Task: estimate the ωB97X-D3(BJ) result for gaseous ZnEt2 (name: diethylzinc (DEZ)).
Answer: net atomic charge of zinc in the Hirshfeld scheme 0.48 e and Hirshfeld charge per ethyl ligand -0.24 e

Task: estimate the ωB97X-D3(BJ) result for gaseous ZnMe(SH)⁻ (doublet, anion of: methyl(sulfanyl)zinc).
Answer: net atomic charge of zinc in the Hirshfeld scheme -0.07 e, total Hirshfeld charge of the methyl group -0.42 e, q_Hirshfeld(SH) -0.51 e, Hirshfeld spin population ρ_spin(Zn) 0.73, net Hirshfeld spin population (α − β) on Me 0.15 and Hirshfeld spin population on the sulfanyl ligand 0.11

Q: What does ωB97X-D3(BJ) give for gaseous ZnCl(NMe2)⁻ (doublet, anion of: chloro(dimethylamido)zinc)?
A: The net atomic charge of zinc in the Hirshfeld scheme is 0.05 e, the net atomic charge of chlorine in the Hirshfeld scheme is -0.51 e, the dimethylamido ligand charge (Hirshfeld) is -0.53 e, the Hirshfeld spin population ρ_spin(Zn) is 0.80, the Hirshfeld spin population ρ_spin(Cl) is 0.08 and the Hirshfeld ρ_spin(NMe₂) is 0.12.

Task: estimate the ωB97X-D3(BJ) result for gaseous ZnEt(OSiH3) (name: ethyl(siloxo)zinc).
Answer: net atomic charge of zinc in the Hirshfeld scheme 0.58 e, ethyl ligand charge (Hirshfeld) -0.17 e and Hirshfeld charge on the siloxo ligand -0.41 e

Q: What does ωB97X-D3(BJ) give for gaseous ZnF(OH)⁺ (doublet, cation of: fluoro(hydroxo)zinc)?
A: The net atomic charge of zinc in the Hirshfeld scheme is 0.93 e, the net atomic charge of fluorine in the Hirshfeld scheme is -0.28 e, the Hirshfeld charge on the hydroxyl group is 0.35 e, the Hirshfeld spin population ρ_spin(Zn) is 0.03, the Hirshfeld spin population ρ_spin(F) is 0.01 and the Hirshfeld spin on the coordinated OH group is 0.97.

Task: estimate the ωB97X-D3(BJ) result for gaseous ZnH(tBu)⁺ (doublet, cation of: (tert-butyl)hydridozinc).
Answer: net atomic charge of zinc in the Hirshfeld scheme 0.61 e, q_Hirshfeld(terminal H on central Zn) -0.06 e, net Hirshfeld charge on the tert-butyl fragment 0.45 e, Hirshfeld spin population ρ_spin(Zn) 0.15, Hirshfeld spin density on the terminal H of the central Zn atom 0.08 and Hirshfeld spin population on the tert-butyl ligand 0.77

Q: What does ωB97X-D3(BJ) give for gaseous ZnMe(NHMe)⁺ (doublet, cation of: methyl(methylamido)zinc)?
A: The net atomic charge of zinc in the Hirshfeld scheme is 0.66 e, the total Hirshfeld charge of the methyl group is -0.08 e, the Hirshfeld charge on the methylamido ligand is 0.41 e, the Hirshfeld spin population ρ_spin(Zn) is 0.04, the net Hirshfeld spin population (α − β) on Me is -0.01 and the Hirshfeld spin population on the methylamido ligand is 0.96.

Q: What does ωB97X-D3(BJ) give for gaseous ZnMe(OSiMe3)⁻ (doublet, anion of: methyl(trimethylsiloxo)zinc) (remark: the ion is at best metastable)?
A: The net atomic charge of zinc in the Hirshfeld scheme is 0.02 e, the total Hirshfeld charge of the methyl group is -0.39 e, the Hirshfeld charge on the trimethylsiloxo ligand is -0.63 e, the Hirshfeld spin population ρ_spin(Zn) is 0.77, the net Hirshfeld spin population (α − β) on Me is 0.15 and the Hirshfeld spin population on the trimethylsiloxo ligand is 0.07.

Task: estimate the ωB97X-D3(BJ) result for gaseous ZnCl2(SMe2) (name: dichloro(dimethyl sulfide)zinc).
Answer: net atomic charge of zinc in the Hirshfeld scheme 0.44 e, Hirshfeld atomic charge of each Cl -0.34 e and Hirshfeld charge on the dimethyl sulfide ligand 0.25 e

Task: estimate the ωB97X-D3(BJ) result for gaseous Zn(OH)2⁺ (doublet, cation of: dihydroxozinc).
Answer: net atomic charge of zinc in the Hirshfeld scheme 0.85 e, lowest net charge (Hirshfeld) on an individual hydroxido ligand -0.15 e, max q_Hirshfeld(OH ligand) 0.29 e, Hirshfeld spin population ρ_spin(Zn) 0.02, minimum hydroxo ligand spin population (Hirshfeld) 0.09 and max Hirshfeld ρ_spin (one OH ligand) 0.88

Q: What does ωB97X-D3(BJ) give for gaseous ZnEt(NMe2)⁺ (doublet, cation of: (dimethylamido)(ethyl)zinc) (remark: a structure keeps a stray imaginary mode)?
A: The net atomic charge of zinc in the Hirshfeld scheme is 0.62 e, the ethyl ligand charge (Hirshfeld) is -0.06 e, the dimethylamido ligand charge (Hirshfeld) is 0.44 e, the Hirshfeld spin population ρ_spin(Zn) is 0.04, the Hirshfeld spin population of the C2H5 ligand is -0.01 and the Hirshfeld ρ_spin(NMe₂) is 0.97.

Task: estimate the ωB97X-D3(BJ) result for gaseous ZnMe(StBu)⁻ (doublet, anion of: (tert-butanethiolato)(methyl)zinc).
Answer: net atomic charge of zinc in the Hirshfeld scheme -0.05 e, total Hirshfeld charge of the methyl group -0.40 e, Hirshfeld charge on the tert-butanethiolato ligand -0.55 e, Hirshfeld spin population ρ_spin(Zn) 0.76, net Hirshfeld spin population (α − β) on Me 0.13 and Hirshfeld spin population on the tert-butanethiolato ligand 0.11

Q: What does ωB97X-D3(BJ) give for gaseous ZnClI⁻ (doublet, anion of: chloroiodozinc)?
A: The net atomic charge of zinc in the Hirshfeld scheme is 0.02 e, the net atomic charge of chlorine in the Hirshfeld scheme is -0.50 e, the net atomic charge of iodine in the Hirshfeld scheme is -0.52 e, the Hirshfeld spin population ρ_spin(Zn) is 0.76, the Hirshfeld spin population ρ_spin(Cl) is 0.10 and the Hirshfeld spin population ρ_spin(I) is 0.15.

Task: estimate the ωB97X-D3(BJ) result for gaseous ZnMe⁺ (singlet, cation of: methylzinc).
Answer: net atomic charge of zinc in the Hirshfeld scheme 0.87 e and total Hirshfeld charge of the methyl group 0.13 e

Q: What does ωB97X-D3(BJ) give for gaseous ZnH(hmds) (name: (bis(trimethylsilyl)amido)hydridozinc)?
A: The net atomic charge of zinc in the Hirshfeld scheme is 0.46 e, the q_Hirshfeld(terminal H on central Zn) is -0.16 e and the Hirshfeld charge on the bis(trimethylsilyl)amido ligand is -0.29 e.

Task: estimate the ωB97X-D3(BJ) result for gaseous Zn(GeH3)Cl⁻ (doublet, anion of: chloro(germyl)zinc).
Answer: net atomic charge of zinc in the Hirshfeld scheme -0.03 e, Hirshfeld charge on the germyl ligand -0.46 e, net atomic charge of chlorine in the Hirshfeld scheme -0.51 e, Hirshfeld spin population ρ_spin(Zn) 0.71, Hirshfeld spin population on the germyl ligand 0.22 and Hirshfeld spin population ρ_spin(Cl) 0.07